Calculated properties

compound & system & method & remark & result \\
\hline
bare Cu(111) & reaction Hf(NMe2)4 → Hf(NMe2)3* + NMe2* (Hf(NMe2)4 = tetrakis(dimethylamido)hafnium) at a full inhibitor layer of butylamine (bound by BuNH2 → C4H10N* + ½ H2; 6.1 per nm²), 1.48 nm² cell, gas at 10 Pa & transition-state theory on r2SCAN+rVV10 & not checked against measurements; a surface atom is drawn up, over an unknown barrier; from a constrained structure, not a true saddle; its electronic state is in doubt; with estimated vibrations & log10 A (s⁻¹), reaction from the adsorbed state, 250 °C 9.9; decadic logarithm of the rate coefficient in s⁻¹ for reaction out of the adsorbed state at 250 °C -28.9 \\
bare Ru(0001) & reaction HfCp(NMe2)3 → Hf(C5H5)(NMe2)2* + NMe2* (HfCp(NMe2)3 = (cyclopentadienyl)tris(dimethylamido)hafnium) at a full inhibitor layer of butanethiol (bound by BuSH → C4H9S* + ½ H2; 5.7 per nm²), 1.57 nm² cell, gas at 10 Pa & transition-state theory on r2SCAN+rVV10 & not checked against measurements; a surface atom is drawn up, over an unknown barrier; from a constrained structure, not a true saddle; the inhibitors move aside, over an unknown barrier; with estimated vibrations & log10 A (s⁻¹), reaction from the adsorbed state, 250 °C 8.4; decadic logarithm of the rate coefficient in s⁻¹ for reaction out of the adsorbed state at 250 °C -69.0 \\
methylated amorphous SiO2 (a model of SiOCH), with 2.8 Si-CH3 and 1.4 OH per nm² & reaction O-H* + Ru(tmm)(CO)3 → O-Ru(CO)3(tmm·H)* (Ru(tmm)(CO)3 = tricarbonyl(trimethylenemethane)ruthenium) at a full inhibitor layer of HCOOH (bound by HCOOH + OH* → CHO2* + H2O; 1.4 per nm²), less one molecule per cell,, 1.45 nm² cell, gas at 10 Pa & transition-state theory on r2SCAN+rVV10 & not checked against measurements; one patch of a glass that a learned potential made; the slab may have a lower form; with estimated vibrations & log10 A (s⁻¹), reaction from the adsorbed state, 250 °C 13.1; decadic logarithm of the rate coefficient in s⁻¹ for reaction out of the adsorbed state at 250 °C -11.7 \\
non-crystalline HfO$_{2}$ with 6.7 surface OH groups per square nanometer & reaction C4H12NSi* + H2O → C4H13NOSi + H* at a full inhibitor layer of bis(dimethylamino)dimethylsilane (bound by SiMe2(NMe2)2 + H* → SiC4H12N* + C2H7N; 1.7 per nm²), 1.19 nm² cell, gas at 10 Pa & transition-state theory on r2SCAN+rVV10 & this method missed its lab check on layers' densities and losses; one patch of a glass that a learned potential made; the saddle covers only part of the step; with estimated vibrations & log10 A (s⁻¹), reaction from the adsorbed state, 250 °C 11.9; decadic logarithm of the rate coefficient in s⁻¹ for reaction out of the adsorbed state at 250 °C -1.8 \\
bare Mo(110) slab & reaction [C4H7O]* + Mo(PhEt)2 → [C4H7O]Mo(PhEt)* + PhEt (Mo(PhEt)2 = bis(ethylbenzene)molybdenum) at a full inhibitor layer of butanal (bound by butanal → C4H7O* + ½ H2; 5.9 per nm²), 1.54 nm² cell, gas at 10 Pa & transition-state theory on r2SCAN+rVV10 & not checked against measurements; a higher saddle may lie on the way; from a constrained structure, not a true saddle; the true top may be higher; with estimated vibrations & log10 A (s⁻¹), reaction from the adsorbed state, 250 °C 12.5; decadic logarithm of the rate coefficient in s⁻¹ for reaction out of the adsorbed state at 250 °C -18.9 \\
bare W(110) slab & reaction Mo(NMe2)4 → Mo(NMe2)3* + NMe2* (Mo(NMe2)4 = tetrakis(dimethylamido)molybdenum) at a full inhibitor layer of acetic acid (bound by AcOH → C2H3O2* + ½ H2; 7.4 per nm²), 1.48 nm² cell, gas at 10 Pa & transition-state theory on r2SCAN+rVV10 & not checked against measurements; from a constrained structure, not a true saddle; the inhibitors move aside, over an unknown barrier; with estimated vibrations & log10 A (s⁻¹), reaction from the adsorbed state, 250 °C 8.6; decadic logarithm of the rate coefficient in s⁻¹ for reaction out of the adsorbed state at 250 °C -65.3 \\
bare TiN(100) slab & reaction [C2H3O2]* + Ru(EtCp)(dmpd) → dmpd* + [C2H3O2]Ru(EtCp)* (Ru(EtCp)(dmpd) = (2,4-dimethylpentadienyl)(ethylcyclopentadienyl)ruthenium) at a full inhibitor layer of acetic acid (bound by AcOH → C2H3O2* + ½ H2; 5.6 per nm²), less one molecule per cell,, 1.78 nm² cell, gas at 10 Pa & transition-state theory on r2SCAN+rVV10 & not checked against measurements; from a constrained structure, not a true saddle; with estimated vibrations & log10 A (s⁻¹), reaction from the adsorbed state, 250 °C 13.6; decadic logarithm of the rate coefficient in s⁻¹ for reaction out of the adsorbed state at 250 °C -29.7 \\
non-crystalline Si$_{3}$N$_{4}$ with 4.3 surface NH$_{2}$ and 4.3 surface NH per square nanometer & reaction Mo(NtBu)2(NMe2)2 → MoC12H30N4* (in which the surface's N-Si bond parts; Mo(NtBu)2(NMe2)2 = bis(tert-butylimido)bis(dimethylamido)molybdenum), 2.33 nm² cell, gas at 10 Pa & transition-state theory on r2SCAN+rVV10 & this method missed its lab check on sticking probabilities; its edge-sharing tetrahedra may be unusually reactive; one patch of a glass that a learned potential made; the slab has a lower form; with estimated vibrations & log10 A (s⁻¹), reaction from the adsorbed state, 250 °C 10.0; decadic logarithm of the rate coefficient in s⁻¹ for reaction out of the adsorbed state at 250 °C -2.9 \\
non-crystalline Al$_{2}$O$_{3}$ with 7.2 surface OH groups per square nanometer & reaction O-H* + WCl5 → O-WCl4* + HCl at a full inhibitor layer of bis(dimethylamino)dimethylsilane (bound by SiMe2(NMe2)2 + H* → SiC4H12N* + C2H7N; 1.8 per nm²), 1.11 nm² cell, gas at 10 Pa & transition-state theory on r2SCAN+rVV10 & not checked against measurements; from a constrained structure, not a true saddle; one patch of a glass that a learned potential made; the slab has a lower form; the top may be a constrained point on the way into the layer; with estimated vibrations & log10 A (s⁻¹), reaction from the adsorbed state, 400 °C 13.6; decadic logarithm of the rate coefficient in s⁻¹ for reaction out of the adsorbed state at 400 °C 8.9 \\